| Crystal | Symmetry | System | Theory | Remark | Result |
|---|---|---|---|---|---|
| Ru<sub>2</sub>PtAl<sub>3</sub> (101) surface | P4/mmm | 11.4 Å thick | r2SCAN | - | mean nearest-neighbour (NN) spacing 2.512 Å; distance between the top and bottom atomic planes of the slab 10.20 Å; shortest interatomic contact 2.438 Å |
| In<sub>4</sub>AsPSb<sub>2</sub> | I-4 | - | PET-OMAD-S (machine-learned potential) | - | atomic volume 30.4 Å3/atom |
| ScNi<sub>2</sub>B | P3<sub>2</sub>12 | point defect Pt<sub>Ni</sub>, 1-in-18 replacement | HSE06 | - | calculated ε(lowest unoccupied) − ε(highest occupied) 0.000 eV |
| DyCuAl (10-10) surface | P-62m | 6.0 Å thick | PBEsol | doubtful | electronic density of states near the Fermi level (within about 0.2 eV) 2.875 states/eV per atom; spin polarization near E<sub>F</sub> -28.00 %; largest local magnetic moment (spin contribution) 4.701 μB |
| CsK2AsO4 | I-42m | (100) surface, 6.4 Å film | HSE03 | doubtful: it includes the strain energy of another functional's geometry | specific surface energy 0.25 J/m² |
| Au2AgZn | P4/mmm | (110) surface, 10.4 Å film | BEEF-vdW | doubtful: it includes the strain energy of another functional's geometry | specific surface energy 0.74 J/m² |
| CrMnFeGa | F-43m | Cu substituting for Mn, 1 in 8 | MACE-MPA-0 (machine-learned potential) | - | substitutional energy 0.63 eV |
| HgZn4S3Te2 | R3m | - | PBEsol | - | bulk elastic modulus 60 GPa |
| Zr<sub>2</sub>RuPd | P4/mmm | - | PBEsol | - | softest optical mode frequency at q = 0 (negative if unstable) 105.8 cm-1 |
| BaNiCu<sub>2</sub> | R3m | - | PBEsol | - | softest optical mode frequency at q = 0 (negative if unstable) 44.83 cm-1 |
| La<sub>3</sub>Rh<sub>2</sub>AgIn<sub>3</sub> | P-62m | - | HSE06 | - | electronic density of states near the Fermi level (within about 0.2 eV) 0.549 states/eV per atom |
| y-Y<sub>2</sub>Si<sub>2</sub>O<sub>7</sub> | - | point defect B<sub>Si</sub> (site 1 of 2), 1-in-8 replacement | r2SCAN+rVV10 | - | net spin magnetisation per cell 1 μB; largest local magnetic moment (spin contribution) 0.375 μB |
| HfPt<sub>4</sub>Ni<sub>3</sub> | C2/m | point defect Co<sub>Ni</sub> (next to 4 Ni and 8 Pt), 1-in-12 replacement | PBEsol | doubtful: it relaxed to a cell whose proportions differ from the given one's by over 8% | electronic density of states near the Fermi level (within about 0.4 eV) 1.101 states/eV per atom; spin polarization near E<sub>F</sub> -28.58 %; net spin magnetisation per cell 7.109 μB; largest local magnetic moment (spin contribution) 1.932 μB |
| BaPdCuSi | R3m | point defect Ag<sub>Cu</sub>, x_Ag = 12.5% | r2SCAN | - | unit cell dimension a 4.278 Å; unit cell dimension c 16.95 Å; average of the 6 shortest interatomic distances from the doping site 2.669 Å; relative change in volume per atom 0.851 % |
| TiTa<sub>2</sub>NbC<sub>4</sub> (110) surface | P4mm | 6.6 Å thick | PBEsol | doubtful | electronic density of states near the Fermi level (within about 0.2 eV) 0.267 states/eV per atom |
| Sc<sub>3</sub>SiN | - | (100)-oriented slab, slab thickness of about 9 Å, indexed in the ordered cell, Sc atoms nearest the surface replaced with Ga | PBEsol | - | work function 4.03 eV |
| IrAs3 | Im-3 | Os substituting for Ir, 1 in 8 | HSE06 | doubtful: it includes the strain energy of another functional's geometry | substitutional energy 1.68 eV |
| In<sub>8</sub>PAs<sub>3</sub>Sb<sub>4</sub> | Pmm2 | point defect Mg<sub>In</sub> (site 8 of 8), 1-in-16 replacement | MACE-MPA-0 (machine-learned potential) | - | substitutional energy -0.27 eV |
| Zr<sub>6</sub>PtSb<sub>2</sub> | P31m | point defect Ga<sub>Sb</sub>, 1-in-12 replacement | r2SCAN | - | electronic density of states near the Fermi level (within about 0.4 eV) 0.704 states/eV per atom |
| Cs<sub>2</sub>SrZn<sub>2</sub>S<sub>4</sub> | C2/m | - | HISS | doubtful | reciprocal of the direction-averaged inverse hole effective mass 0.921 m0 |
| InSiTe3 | C2/m | - | HISS | - | calculated band gap E<sub>g</sub> 1.33 eV |
| Ni<sub>5</sub>GeS<sub>2</sub> | I4/mmm | two-dimensional crystal, 1 monolayer | r2SCAN+rVV10 | - | formation energy -0.36 eV/atom |
| RbAg<sub>3</sub>Se<sub>2</sub> | P-3m1 | - | r2SCAN | - | unit cell dimension a 5.850 Å; unit cell dimension c 6.351 Å |
| AuAgPd<sub>2</sub>In | Cm | - | PBEsol | - | electronic density of states near the Fermi level (within about 0.4 eV) 0.456 states/eV per atom |
| Pd7ZnAs2Te2 | I4/mmm | neutral Pd vacancy (6-fold site), 24-atom cell, from the pure elements | PBEsol | doubtful | defect formation enthalpy ΔH<sub>f</sub> 1.75 eV |
| ReO3-type ScF<sub>3</sub> | - | - | LDA | doubtful | conduction-band effective mass 1.54 m0 |
| SnGe<sub>2</sub>SiO<sub>8</sub> | P2/m | neutral point defect V<sub>Ge</sub>, pure-element reservoirs, 48-atom supercell | SevenNet-l3i5 (machine-learned potential) | - | defect formation enthalpy ΔH<sub>f</sub> 11.02 eV |
| TaNb<sub>4</sub>C<sub>5</sub> | R-3m | neutral point defect V<sub>C</sub> (site 2 of 3), pure-element reservoirs, 40-atom supercell | PBEsol | - | defect formation enthalpy ΔH<sub>f</sub> 0.30 eV |
| InBiS | C2/m | two-dimensional crystal, 1 monolayer | r2SCAN+D3(BJ) | - | ionization energy 4.94 eV |
| Y4ZnC2Bi | P-6m2 | Zr substituting for Y (site 2 of 2), 1 in 16 | optB88-vdW | - | electronic density of states near the Fermi level (within about 0.4 eV) 0.636 states/eV per atom |
| InGa<sub>2</sub>Te<sub>3</sub> | Cm | - | rVV10 | - | atomic volume 33.1 Å3/atom |
| CuAlGe | F-43m | neutral point defect Al<sub>i</sub>, 24-atom supercell | HSE06 | - | electronic density of states near the Fermi level (within about 0.4 eV) 0.241 states/eV per atom |